Computed values

| compound | symmetry | method | theoretical onset above band gap [eV] | onset of direct absorption at 10 per μm [eV] | direct absorption at 589 nm [per μm] | efficiency of an ideal solar cell 0.5 μm thick by direct absorption [%] |
|---|---|---|---|---|---|---|
| NbLaSr2N4 | Pmn2_1 | r2SCAN shifted to the HSE06 gap | 0.42 | 3.50 | 0.00 | 3.4 |